Simulation summary

Au2InSeS2 [Cc], on the lattice of Cu2InSeS2; DFT-PBEsol; DOS within ~0.4 eV of E_F: 0.371 states/eV per atom
PdCo2Fe [P4/mmm]; EAM (force field); V/N: 12.4 Å³/atom
PbSi4O9 [C2]; evGW@r2SCAN; computed E_g^dir: 5.909 eV
ordered CuVSe1.5S1.5 [Pm], +0.75% [001] uniaxial strain; rev-vdW-DF2; V/N: 17.9 Å³/atom
ordered AcY2O4I0.5Br0.5 [I4/mmm]; DFT-PBEsol; formation energy from the elements: -3.25 eV atom⁻¹
C4H12Br6O4Ta2 [P-1]; r2SCAN+D3(BJ) (remark: without LO-TO splitting); highest-frequency Γ mode without LO–TO splitting: 3169 cm-1
ordered CsSbTe0.5Se1.5 [P1]; PET-OMat-S+D3(BJ) (machine-learned potential); bulk modulus K: 10 GPa
InMgPd8Pt2Ge2 [I4/mmm]; MS-B86bl; DOS within ~0.4 eV of E_F: 0.661 states/eV per atom
MoWNbS6 [P3m1], -3% [11-20] uniaxial strain; PBEsol+DMFT; computed band-gap energy: 0.00 eV
VIr4Pd3 [I4/mmm]; DFT-HSE06; lowest Γ-point phonon frequency excluding acoustic modes (imaginary reported as negative): 94.00 cm-1
C2H6Br5SeTa [Cmc21], under 1 GPa pressure; PET-OMat-S+D3(BJ) (machine-learned potential); V/N: 18.2 Å³/atom
Rb2CaSn2Se4 [C2/m]; PET-OMat-S (machine-learned potential); formation energy from the elements: -1.06 eV atom⁻¹
ordered Hf0.6Ti0.4SSe [Cm]; BEEF-vdW; V/N: 24.6 Å³/atom
Al4Pd5Sc [P4/mmm]; DFT-HSE06; DOS within ~0.2 eV of E_F: 0.337 states/eV per atom
Sn2GaAu2 [Cmc21]; DFT-PBEsol; V/N: 23.7 Å³/atom
C42H24N16S2 [P-1]; rVV10; lowest Γ-point phonon frequency excluding acoustic modes (imaginary reported as negative): 37.76 cm-1
RuSrBa2O6 [Fm-3m]; PET-OMat-S (machine-learned potential); longitudinal acoustic velocity (polycrystalline average): 5.126 km/s; polycrystalline shear wave velocity: 2.555 km/s; Debye temperature from elastic constants: 338.3 K
AlGa4InP6 [Pmm2]; DFT-r2SCAN; m_h* (harmonic average over directions): 0.264 m_0
Fe9CrV2 [P4/mmm]; DFT-r2SCAN (remark: doubtful: the cell is unstable against strain in DFT); elastic tensor component C11: 104.9 GPa; elastic tensor component C12: 260.8 GPa; elastic tensor component C13: 149.7 GPa; elastic tensor component C33: 85.40 GPa; elastic tensor component C44: 23.88 GPa
Pd3CoTi8 [P4/mmm]; DFT-PBEsol; DOS within ~0.4 eV of E_F: 0.826 states/eV per atom; maximum site-projected spin moment: 0.000 Bohr magnetons; spin polarisation in the vicinity of the Fermi level: -0.67 %
RuIr3O8 [Immm]; PET-MAD-S 1.6 (machine-learned potential); V/N: 10.6 Å³/atom
Ag2AsF8 [C2/m], lattice fixed to that of Ag2SbF8; rev-vdW-DF2; average nearest-neighbor distance ⟨d_NN⟩: 1.945 Å; As-site bond length averaged over the 6 nearest neighbours: 1.778 Å
BiAg [Cmcm], lattice fixed to that of AgSn; DFT-r2SCAN; computed band-gap energy: 0.00 eV [measured: unstrained BiAg (phase not stated): band gap 0 eV (a metal, no gap)]
SnHgSe [R3m]; B1WC; computed band-gap energy: 1.61 eV